First-principles data

formula & symmetry & case & method & ionization potential [eV] \\
\hline
Sr$_{2}$Sn & Pnma, #62 & (001) surface plane & DFT (r2SCAN) & 2.58 \\